r2SCAN+rVV10 predicts that the reaction O-H* + SiH2(NEt2)2 → O-SiH2(NEt2)* + HNEt2 (first ligand exchange) on chlorinated α-Al$_{2}$O$_{3}$(0001) with 5.1 on-top Cl and 5.1 bridging OH per nm² (1.37 nm² cell) (remark: this method missed its lab check on barriers; the path ends above the lowest product, and the step's own rise may be far lower) has an E$_{a}$,overall incl. desorption (largest energy increase from any state to a later one) of 2.42 eV.